Relaxed structures from a DFT study of interstitial O near the interface of orthorhombic Hf0.5Zr0.5O2(100) on amorphous SiO2

They can include metastable forms and reference structures, such as a clean host or a free molecule. Learned potentials proposed many of the starting structures, and made any amorphous part.

A periodic cell (Hf25O175Si37Zr25, charge -1, net moment 1 μB), relaxed in HSE06:
262
Lattice="11.3069 0 0 0.0483 11.343 0 0 0 25.8547" pbc="T T T"
O 9.7 7.988 0.037
O 11.217 10.251 0.067
O 6.756 1.061 0.174
O 2.895 6.001 0.183
O 9.325 1.874 0.264
O 0.356 6.786 0.338
O 4.963 7.647 0.255
O 7.277 8.849 0.267
O 4.925 4.148 0.404
O 2.465 10.929 0.39
Zr 2.42 1.837 0.972
Zr 9.121 4.124 0.96
Hf 1.104 4.975 0.973
Hf 3.571 9.309 1.097
Zr 11.303 8.595 1.23
Zr 4.66 5.839 1.325
Zr 6.847 10.695 1.299
Hf 10.467 0.607 1.45
Hf 5.923 2.787 1.365
Hf 8.236 7.403 1.423
O 4.253 1.625 1.788
O 10.915 3.708 1.843
O 8.8 10.752 1.757
O 6.601 6.216 1.883
O 1.867 8.466 1.904
O 7.694 3.332 2.427
O 2.021 3.415 2.438
O 5.329 10.093 2.417
O 0.94 1.096 2.461
O 8.895 5.617 2.595
O 9.913 7.935 2.583
O 6.482 1.029 2.75
O 3.206 5.594 2.671
O 4.158 7.927 2.681
O 11.032 10.239 2.707
O 0.71 6.154 2.942
O 5.299 4.065 2.992
O 7.496 8.705 2.967
O 3.025 10.751 3.027
O 9.795 1.639 3.102
Zr 4.603 0.517 3.632
Zr 0.261 2.857 3.628
Zr 2.427 7.335 3.642
Zr 7.068 5.128 3.667
Zr 9.277 9.7 3.752
Hf 7.958 1.82 4.035
Hf 3.437 4.09 4.03
Hf 10.313 6.307 4.038
Hf 5.661 8.599 3.984
Hf 1.268 10.888 3.998
O 3.524 2.006 4.459
O 10.35 4.253 4.52
O 5.844 6.545 4.478
O 1.269 8.807 4.516
O 8.12 11.115 4.538
O 0.521 1.292 5.019
O 5.077 10.353 5.032
O 7.307 3.569 5.054
O 2.767 5.828 5.128
O 9.583 8.106 5.075
O 1.687 3.564 5.216
O 8.487 5.835 5.232
O 6.21 1.299 5.341
O 3.963 8.089 5.277
O 10.735 10.385 5.292
O 4.701 4.279 5.706
O 0.204 6.551 5.716
O 6.986 8.834 5.67
O 2.494 11.106 5.708
O 9.187 2.04 5.753
Zr 2.308 1.818 6.292
Zr 9.114 4.095 6.316
Zr 4.58 6.359 6.303
Zr 0.087 8.644 6.303
Zr 6.862 10.894 6.307
Hf 10.367 0.643 6.632
Hf 8.138 7.444 6.622
Hf 3.649 9.695 6.632
Hf 5.859 2.89 6.666
Hf 1.373 5.147 6.667
O 6.433 6.267 7.115
O 1.926 8.58 7.147
O 4.143 1.757 7.178
O 10.951 4.009 7.16
O 8.684 10.85 7.192
O 0.823 1.164 7.572
O 5.407 10.248 7.647
O 7.628 3.45 7.707
O 3.151 5.682 7.693
O 9.913 7.972 7.663
O 2.01 3.411 7.894
O 8.776 5.712 7.856
O 4.265 7.994 7.873
O 11.047 10.244 7.86
O 6.522 1.175 7.976
O 0.762 6.276 8.344
O 7.533 8.598 8.325
O 9.768 1.771 8.423
O 5.253 3.985 8.404
O 3.069 10.849 8.369
Zr 0.199 2.899 8.945
Zr 6.939 5.237 8.921
Zr 2.505 7.439 8.914
Zr 9.255 9.756 8.913
Zr 4.73 0.678 8.976
Hf 10.231 6.417 9.223
Hf 1.244 10.846 9.215
Hf 7.925 1.929 9.34
Hf 5.703 8.709 9.285
Hf 3.427 4.065 9.354
O 5.696 6.619 9.68
O 1.214 8.769 9.679
O 10.266 4.354 9.815
O 3.556 2.022 9.985
O 8.303 11.291 9.983
O 0.719 1.269 10.061
O 5.16 10.48 10.223
O 2.75 5.844 10.263
O 9.61 8.173 10.254
O 7.32 3.711 10.391
O 8.399 6.008 10.418
O 10.733 10.403 10.414
O 1.57 3.592 10.515
O 6.189 1.464 10.604
O 3.888 8.227 10.555
O 6.976 8.936 10.931
O 0.028 6.521 11.039
O 9.177 2.207 11.139
O 4.669 4.333 11.051
O 2.28 10.879 11.138
Zr 9.011 4.328 11.499
Zr 4.444 6.441 11.465
Zr 0.135 8.653 11.473
Zr 2.164 1.676 11.57
Zr 6.688 10.954 11.655
Hf 9.881 0.353 11.775
Hf 1.242 5.17 11.938
Hf 8.226 7.606 11.862
Hf 5.896 3.062 12.117
O 6.379 6.424 12.167
O 1.813 8.301 12.334
Hf 3.323 9.573 12.351
O 0.338 1.428 12.532
O 10.824 3.975 12.513
O 8.398 10.817 12.549
O 2.99 5.895 12.835
O 3.519 0.994 12.945
O 9.912 8.174 12.915
O 2.085 3.336 13.017
O 8.777 5.847 13.004
O 10.96 10.339 13.01
O 6.137 1.257 13.109
O 5.176 10.401 13.101
O 7.408 3.899 13.195
O 4.613 7.781 13.2
O 9.382 1.965 13.366
Si 10.937 2.608 13.359
O 4.631 3.423 13.615
Si 6.096 7.279 13.582
O 7.292 8.31 13.555
Si 4.831 0.534 13.776
O 0.791 5.858 13.809
Si 7.791 5.204 14.144
Si 10.338 9.266 14.056
O 2.708 9.875 14.24
Si 3.154 3.503 14.256
Si 2.271 6.124 14.344
O 6.48 6.071 14.635
O 0.048 2.686 14.882
O 0.305 8.726 14.875
O 2.911 4.862 15.119
O 2.527 7.433 15.237
Si 1.879 8.923 15.224
O 9.205 9.585 15.166
O 4.808 0.707 15.401
O 2.89 2.363 15.401
O 8.675 5.004 15.487
O 0.397 0.284 16.039
Si 11.188 1.797 16.208
Si 4.111 1.876 16.321
O 9.599 1.69 16.532
O 5.082 3.172 16.545
O 9.534 7.343 16.489
Si 9.409 5.754 16.732
Si 9.226 8.93 16.654
O 1.786 9.523 16.754
O 10.798 4.982 17.053
Si 0.556 10.477 17.19
O 7.519 3.043 17.343
O 0.616 2.638 17.375
O 7.799 9.13 17.448
O 10.452 9.677 17.429
O 3.666 1.437 17.835
Si 8.761 2.162 17.822
Si 6.06 3.559 17.762
Si 11.105 3.807 18.137
O 8.642 5.558 18.128
O 6.116 5.131 18.181
O 8.209 0.875 18.615
O 0.84 11.316 18.551
O 9.764 3.077 18.716
Si 7.087 8.904 18.91
Si 7.351 5.798 19.026
O 5.575 2.714 19.052
O 5.473 9.039 19.193
Si 4.237 1.849 19.311
O 7.326 7.371 19.319
O 0.651 4.349 19.367
O 1.294 6.897 19.718
O 7.781 9.967 19.913
Si 8.467 0.057 19.976
Si 0.315 10.928 20.025
O 4.646 0.518 20.109
O 0.569 9.356 20.107
O 10.07 11.194 20.209
O 3.304 2.672 20.371
Si 1.17 5.436 20.401
O 3.1 8.718 20.429
O 7.482 5.066 20.453
Si 1.569 8.226 20.6
Si 4.704 8.792 20.619
O 2.639 5.09 20.937
O 1.002 0.423 21.172
O 7.958 0.944 21.204
O 5.089 4.357 21.23
Si 3.576 3.895 21.432
O 5.206 7.454 21.38
Si 4.676 0.171 21.693
Si 6.588 4.624 21.72
O 0.202 5.527 21.699
O 5.077 9.951 21.69
O 1.098 7.937 22.126
O 7.227 3.271 22.298
O 3.27 0.419 22.389
Si 7.236 1.672 22.416
O 5.742 1.074 22.501
Si 1.7 0.641 22.594
O 6.508 5.778 22.854
Si 0.475 6.626 22.865
Si 5.476 7.028 22.921
O 3.365 3.645 23.024
O 1.391 2.117 23.179
O 4.105 6.679 23.679
O 10.422 6.782 23.712
O 1.246 10.906 23.702
O 8.072 1.379 23.777
O 6.178 8.226 23.774
O 1.637 6.218 23.89
Si 2.507 2.843 24.149
Si 2.849 6.947 24.7
O 3.311 1.736 24.984
O 2.689 8.474 25.191
Si 7.942 1.895 25.282
Si 10.207 6.45 25.302
Si 5.89 8.678 25.282
Si 1.155 11.091 25.289
O 1.875 3.58 25.502
O 10.695 4.807 25.546
O 7.463 3.398 25.642
O 5.222 10.102 25.663
O 0.601 1.214 25.798
O 8.658 5.902 25.842

A periodic cell (Hf25O175Si37Zr25, charge -1, net moment 1 μB), relaxed in HSE06:
262
Lattice="11.3069 0 0 0.0483 11.343 0 0 0 25.8547" pbc="T T T"
O 9.698 7.999 0.038
O 11.216 10.259 0.065
O 6.756 1.069 0.167
O 2.892 6.006 0.2
O 9.326 1.886 0.266
O 0.349 6.792 0.346
O 4.959 7.651 0.256
O 7.274 8.854 0.261
O 4.926 4.157 0.402
O 2.466 10.935 0.388
Zr 2.42 1.845 0.969
Zr 9.119 4.134 0.959
Hf 1.099 4.98 0.968
Hf 3.571 9.315 1.096
Zr 11.304 8.606 1.229
Zr 4.663 5.844 1.331
Zr 6.847 10.702 1.29
Hf 10.468 0.616 1.447
Hf 5.924 2.796 1.361
Hf 8.237 7.414 1.424
O 4.254 1.634 1.782
O 10.913 3.717 1.842
O 8.801 10.76 1.751
O 6.602 6.227 1.885
O 1.867 8.476 1.906
O 7.695 3.343 2.425
O 2.022 3.428 2.434
O 5.331 10.104 2.412
O 0.942 1.107 2.456
O 8.896 5.628 2.596
O 9.915 7.946 2.583
O 6.485 1.039 2.741
O 3.217 5.607 2.685
O 4.158 7.94 2.683
O 11.033 10.25 2.704
O 0.715 6.162 2.945
O 5.302 4.074 2.989
O 7.497 8.716 2.965
O 3.028 10.761 3.021
O 9.797 1.648 3.098
Zr 4.607 0.529 3.626
Zr 0.264 2.868 3.626
Zr 2.428 7.345 3.644
Zr 7.07 5.141 3.668
Zr 9.278 9.711 3.749
Hf 7.958 1.833 4.028
Hf 3.439 4.101 4.035
Hf 10.316 6.318 4.037
Hf 5.663 8.611 3.982
Hf 1.271 10.898 3.992
O 3.525 2.017 4.452
O 10.355 4.265 4.518
O 5.849 6.558 4.479
O 1.271 8.819 4.516
O 8.122 11.129 4.532
O 0.524 1.302 5.009
O 5.08 10.366 5.027
O 7.31 3.583 5.053
O 2.766 5.841 5.136
O 9.584 8.118 5.074
O 1.692 3.575 5.22
O 8.491 5.848 5.234
O 6.209 1.315 5.329
O 3.968 8.1 5.279
O 10.738 10.395 5.285
O 9.188 2.055 5.744
O 4.705 4.294 5.703
O 0.205 6.564 5.716
O 6.988 8.848 5.668
O 2.502 11.12 5.698
Zr 2.314 1.826 6.287
Zr 9.118 4.108 6.315
Zr 4.585 6.371 6.306
Zr 0.083 8.657 6.3
Zr 6.867 10.912 6.3
Hf 10.368 0.657 6.62
Hf 8.137 7.459 6.624
Hf 3.656 9.709 6.627
Hf 5.869 2.905 6.664
Hf 1.376 5.164 6.669
O 6.437 6.28 7.118
O 1.926 8.608 7.145
O 4.145 1.779 7.174
O 10.955 4.021 7.159
O 8.685 10.866 7.181
O 0.829 1.169 7.555
O 5.414 10.263 7.644
O 7.639 3.462 7.707
O 3.155 5.698 7.699
O 9.912 7.985 7.662
O 2.008 3.427 7.909
O 8.778 5.726 7.861
O 4.268 8.014 7.875
O 11.034 10.258 7.854
O 6.526 1.192 7.957
O 0.765 6.299 8.34
O 7.535 8.611 8.329
O 9.787 1.783 8.404
O 5.263 4.005 8.396
O 3.074 10.871 8.356
Zr 0.201 2.919 8.944
Zr 6.946 5.247 8.93
Zr 2.502 7.473 8.91
Zr 9.242 9.787 8.925
Zr 4.752 0.683 8.959
Hf 10.227 6.451 9.216
Hf 1.237 10.86 9.177
Hf 7.946 1.936 9.338
Hf 3.435 4.092 9.349
Hf 5.709 8.729 9.293
O 5.711 6.644 9.684
O 1.193 8.796 9.663
O 10.313 4.386 9.82
O 8.241 11.281 9.948
O 0.774 1.297 10.031
O 3.608 2.038 9.991
O 5.166 10.501 10.228
O 2.747 5.879 10.256
O 9.608 8.206 10.257
O 7.327 3.719 10.39
O 8.429 6 10.427
O 10.722 10.476 10.432
O 6.202 1.485 10.601
O 1.641 3.599 10.562
O 3.895 8.255 10.552
O 6.992 8.948 10.95
O 4.688 4.378 11.024
O 0.04 6.587 11.019
O 9.198 2.207 11.075
O 2.271 10.873 11.093
Zr 2.21 1.621 11.524
Zr 9.043 4.29 11.505
Zr 4.444 6.472 11.46
Zr 0.136 8.716 11.47
Zr 6.714 10.97 11.652
Hf 9.928 0.434 11.852
Hf 1.226 5.242 11.876
Hf 8.233 7.588 11.863
Hf 5.868 3.064 12.074
O 6.38 6.427 12.161
O 1.827 8.33 12.31
O 10.895 3.998 12.44
Hf 3.331 9.621 12.372
O 0.424 1.378 12.516
O 8.404 10.939 12.59
O 3.002 5.833 12.831
O 9.917 8.168 12.909
O 3.466 0.814 12.952
O 8.771 5.803 13.008
O 10.963 10.329 13.039
O 6.082 1.272 13.091
O 5.231 10.364 13.12
O 1.825 3.235 13.17
O 7.35 3.871 13.207
O 4.611 7.772 13.203
O 9.627 2.112 13.396
Si 11.303 2.706 13.36
O 4.423 3.315 13.479
Si 6.098 7.272 13.582
O 7.309 8.286 13.566
Si 4.829 0.489 13.779
O 0.79 5.876 13.773
Si 7.771 5.173 14.143
Si 10.349 9.237 14.07
Si 3.043 3.435 14.296
Si 2.27 6.092 14.327
O 2.721 9.839 14.268
O 6.459 6.049 14.627
O 0.317 8.682 14.877
O 0.095 2.662 14.953
O 2.855 4.811 15.126
O 2.543 7.387 15.233
Si 1.889 8.875 15.235
O 9.218 9.555 15.182
O 4.812 0.684 15.401
O 2.859 2.298 15.444
O 8.645 4.981 15.493
O 0.392 0.241 16.069
Si 11.177 1.752 16.244
Si 4.111 1.835 16.335
O 9.584 1.641 16.55
O 5.057 3.155 16.529
O 9.537 7.308 16.49
Si 9.396 5.719 16.732
Si 9.234 8.894 16.668
O 1.792 9.467 16.765
O 10.774 4.926 17.049
Si 0.568 10.426 17.207
O 7.497 3.023 17.309
O 0.581 2.577 17.444
O 10.463 9.629 17.45
O 7.805 9.101 17.459
Si 6.046 3.552 17.74
O 3.685 1.395 17.849
Si 8.724 2.135 17.817
O 8.634 5.542 18.134
Si 11.064 3.769 18.16
O 6.108 5.123 18.157
O 8.139 0.864 18.616
O 0.884 11.249 18.569
O 9.71 3.053 18.727
Si 7.084 8.886 18.918
O 5.568 2.721 19.041
Si 7.337 5.781 19.022
O 5.469 9.035 19.2
Si 4.248 1.836 19.319
O 7.306 7.351 19.326
O 0.594 4.342 19.386
O 1.261 6.892 19.727
O 7.786 9.944 19.922
Si 8.447 0.049 19.97
Si 0.305 10.914 20.034
O 4.683 0.521 20.128
O 0.521 9.34 20.176
O 10.062 11.224 20.151
O 3.298 2.655 20.366
O 7.462 5.042 20.445
Si 1.14 5.428 20.407
O 3.08 8.716 20.406
Si 1.554 8.216 20.614
Si 4.683 8.784 20.617
O 2.617 5.073 20.916
O 0.976 0.425 21.179
O 7.951 0.919 21.215
O 5.068 4.354 21.219
Si 3.558 3.886 21.421
O 5.178 7.444 21.381
Si 4.675 0.161 21.709
Si 6.568 4.61 21.713
O 0.193 5.517 21.72
O 5.047 9.935 21.699
O 1.135 7.911 22.149
O 7.2 3.253 22.291
O 3.259 0.429 22.377
Si 7.231 1.656 22.424
O 5.745 1.041 22.536
Si 1.689 0.645 22.593
O 6.492 5.768 22.844
Si 0.481 6.613 22.883
Si 5.462 7.019 22.92
O 3.351 3.645 23.014
O 1.379 2.119 23.179
O 4.095 6.67 23.687
O 10.424 6.794 23.718
O 1.246 10.907 23.702
O 8.085 1.387 23.777
O 6.17 8.216 23.771
O 1.63 6.194 23.917
Si 2.497 2.846 24.145
Si 2.844 6.944 24.711
O 3.306 1.741 24.978
O 2.682 8.472 25.193
Si 7.944 1.904 25.281
Si 10.204 6.46 25.306
Si 5.886 8.678 25.278
Si 1.156 11.097 25.288
O 1.871 3.586 25.498
O 10.691 4.815 25.543
O 7.463 3.407 25.64
O 5.219 10.104 25.655
O 0.601 1.221 25.794
O 8.655 5.912 25.843

A periodic cell (Hf25O175Si37Zr25, charge -2), relaxed in HSE06:
262
Lattice="11.3069 0 0 0.0483 11.343 0 0 0 25.8547" pbc="T T T"
O 9.693 7.991 0.041
O 11.214 10.246 0.059
O 6.747 1.064 0.157
O 2.891 6.006 0.185
O 9.319 1.874 0.255
O 0.353 6.793 0.337
O 4.956 7.647 0.262
O 7.269 8.853 0.269
O 4.922 4.159 0.39
O 2.458 10.935 0.391
Zr 2.406 1.838 0.978
Zr 9.112 4.13 0.959
Hf 1.1 4.983 0.984
Hf 3.564 9.325 1.125
Zr 11.296 8.598 1.236
Zr 4.652 5.839 1.336
Zr 6.838 10.704 1.299
Hf 10.457 0.606 1.446
Hf 5.91 2.793 1.354
Hf 8.227 7.406 1.428
O 8.791 10.752 1.743
O 4.242 1.631 1.78
O 10.906 3.71 1.835
O 6.594 6.217 1.878
O 1.859 8.467 1.902
O 7.68 3.335 2.414
O 2.005 3.415 2.43
O 5.323 10.091 2.418
O 0.93 1.094 2.454
O 8.885 5.619 2.589
O 9.904 7.936 2.587
O 6.47 1.032 2.726
O 3.182 5.592 2.664
O 4.145 7.924 2.689
O 11.019 10.241 2.7
O 0.694 6.154 2.936
O 5.282 4.074 2.975
O 7.487 8.698 2.968
O 3.018 10.744 3.012
O 9.781 1.641 3.085
Zr 4.601 0.521 3.637
Zr 0.245 2.857 3.629
Zr 7.057 5.132 3.671
Zr 2.415 7.334 3.655
Zr 9.266 9.698 3.76
Hf 7.942 1.822 4.025
Hf 3.42 4.09 4.03
Hf 10.299 6.308 4.045
Hf 5.653 8.597 3.996
Hf 1.26 10.883 3.997
O 3.501 2.005 4.439
O 10.335 4.253 4.508
O 5.83 6.54 4.47
O 1.258 8.805 4.51
O 8.096 11.115 4.514
O 0.504 1.289 5.007
O 7.286 3.569 5.043
O 5.057 10.351 5.027
O 2.748 5.826 5.124
O 9.565 8.105 5.078
O 1.669 3.565 5.206
O 8.474 5.833 5.229
O 6.178 1.301 5.299
O 3.954 8.082 5.286
O 10.728 10.377 5.277
O 9.168 2.038 5.724
O 4.68 4.278 5.693
O 0.19 6.551 5.711
O 6.969 8.829 5.668
O 2.48 11.102 5.696
Zr 2.286 1.818 6.292
Zr 9.097 4.091 6.319
Zr 4.562 6.352 6.317
Zr 0.064 8.647 6.317
Zr 6.838 10.902 6.306
Hf 10.348 0.64 6.624
Hf 8.123 7.446 6.638
Hf 3.621 9.689 6.645
Hf 5.841 2.883 6.66
Hf 1.353 5.147 6.672
O 10.932 4.007 7.147
O 6.417 6.263 7.112
O 1.904 8.566 7.142
O 8.674 10.823 7.144
O 4.115 1.757 7.154
O 0.811 1.159 7.566
O 5.388 10.232 7.635
O 7.613 3.442 7.696
O 3.129 5.68 7.686
O 9.902 7.968 7.669
O 6.479 1.17 7.908
O 1.985 3.411 7.886
O 8.763 5.707 7.856
O 4.234 7.986 7.889
O 11.032 10.25 7.857
O 0.743 6.277 8.342
O 7.514 8.571 8.331
O 9.752 1.749 8.354
O 5.236 3.986 8.385
O 3.035 10.844 8.361
Zr 0.181 2.886 8.947
Zr 6.931 5.224 8.928
Zr 2.473 7.436 8.934
Zr 9.232 9.783 8.934
Zr 4.711 0.669 8.962
Hf 10.215 6.424 9.243
Hf 1.208 10.867 9.233
Hf 7.919 1.896 9.316
Hf 5.691 8.689 9.287
Hf 3.41 4.059 9.351
O 5.679 6.598 9.68
O 1.183 8.787 9.68
O 10.281 4.357 9.811
O 8.098 11.215 9.834
O 3.535 2.02 9.94
O 0.727 1.293 10.069
O 5.122 10.459 10.204
O 2.748 5.84 10.251
O 9.585 8.187 10.264
O 7.291 3.7 10.388
O 8.406 5.977 10.421
O 10.675 10.48 10.435
O 1.557 3.604 10.508
O 6.141 1.461 10.568
O 3.864 8.21 10.58
O 9.159 2.15 10.957
O 11.327 6.533 11.041
O 6.917 8.878 10.955
O 4.648 4.308 11.052
O 2.279 10.885 11.145
Zr 9.027 4.243 11.48
Zr 4.435 6.416 11.473
Zr 0.088 8.713 11.469
Zr 2.175 1.709 11.582
Zr 6.669 10.935 11.601
Hf 8.219 7.572 11.871
Hf 9.878 0.471 11.972
Hf 1.193 5.152 11.96
Hf 5.915 3.047 12.1
O 6.376 6.361 12.169
O 1.76 8.335 12.343
Hf 3.298 9.561 12.331
O 10.809 3.907 12.547
O 8.383 10.753 12.461
O 0.441 1.455 12.599
O 2.932 5.942 12.81
O 3.562 1.046 12.933
O 9.909 8.156 12.926
O 2.187 3.388 12.976
O 8.792 5.807 12.983
O 10.968 10.318 13.036
O 6.167 1.232 13.078
O 5.155 10.388 13.078
O 7.468 3.829 13.189
O 4.624 7.722 13.23
O 9.522 1.775 13.524
Si 10.911 2.552 13.469
O 4.711 3.46 13.635
Si 6.103 7.204 13.594
O 7.298 8.237 13.579
Si 4.854 0.526 13.752
O 0.772 5.83 13.847
Si 7.833 5.148 14.132
Si 10.337 9.243 14.066
Si 3.218 3.535 14.238
O 2.705 9.878 14.239
Si 2.26 6.133 14.34
O 6.507 5.989 14.635
O 0.203 2.779 14.932
O 0.294 8.723 14.912
O 2.968 4.896 15.097
O 2.512 7.439 15.244
Si 1.876 8.933 15.226
O 9.193 9.569 15.165
O 4.84 0.705 15.382
O 2.948 2.397 15.387
O 8.726 4.993 15.483
O 0.433 0.323 16.048
Si 11.258 1.852 16.214
Si 4.156 1.882 16.3
O 9.669 1.758 16.549
O 5.142 3.163 16.546
O 9.556 7.344 16.511
Si 9.436 5.75 16.733
Si 9.238 8.931 16.656
O 1.789 9.542 16.758
O 10.824 4.99 17.087
Si 0.561 10.504 17.183
O 0.672 2.65 17.429
O 7.566 3.058 17.384
O 10.453 9.705 17.423
O 7.808 9.129 17.452
O 3.696 1.449 17.818
Si 8.82 2.183 17.839
Si 6.096 3.557 17.774
O 8.652 5.562 18.125
Si 11.144 3.815 18.168
O 6.13 5.13 18.198
O 8.275 0.874 18.606
O 0.832 11.331 18.558
O 9.804 3.091 18.763
Si 7.1 8.909 18.911
Si 7.369 5.804 19.03
O 5.6 2.71 19.061
O 5.486 9.043 19.199
Si 4.25 1.857 19.299
O 7.339 7.378 19.327
O 0.689 4.365 19.395
O 1.332 6.912 19.735
O 7.789 9.979 19.911
Si 8.488 0.063 19.977
Si 0.325 10.935 20.031
O 4.635 0.52 20.102
O 0.588 9.364 20.105
O 10.081 11.181 20.257
O 3.322 2.688 20.363
Si 1.2 5.455 20.423
O 7.503 5.082 20.463
O 3.117 8.746 20.453
Si 1.588 8.244 20.615
Si 4.723 8.807 20.629
O 2.664 5.106 20.967
O 1.022 0.431 21.171
O 7.957 0.962 21.188
O 5.11 4.359 21.236
Si 3.597 3.897 21.439
O 5.216 7.466 21.389
Si 4.684 0.185 21.688
Si 6.607 4.637 21.726
O 0.216 5.551 21.708
O 5.109 9.97 21.692
O 1.102 7.961 22.136
O 7.253 3.287 22.303
O 3.281 0.419 22.395
Si 7.245 1.687 22.408
O 5.744 1.106 22.483
Si 1.71 0.648 22.598
O 6.516 5.79 22.86
Si 0.48 6.648 22.876
Si 5.478 7.035 22.931
O 3.384 3.638 23.028
O 1.401 2.126 23.175
O 4.106 6.682 23.682
O 10.423 6.798 23.716
O 1.249 10.913 23.7
O 8.073 1.378 23.768
O 6.173 8.236 23.783
O 1.642 6.234 23.893
Si 2.513 2.847 24.156
Si 2.854 6.96 24.711
O 3.309 1.736 24.987
O 2.693 8.486 25.192
Si 7.936 1.897 25.276
Si 10.204 6.456 25.306
Si 5.879 8.682 25.294
Si 1.151 11.091 25.289
O 1.874 3.586 25.501
O 10.692 4.815 25.544
O 7.459 3.401 25.628
O 5.212 10.107 25.669
O 0.592 1.215 25.79
O 8.652 5.906 25.836
